First-principles data

Task: estimate the r2SCAN+U result for cubic double perovskite barium ferromolybdate.
Answer: lesser of the donor's d share of the valence edge and the acceptor's d share of the conduction edge 57 %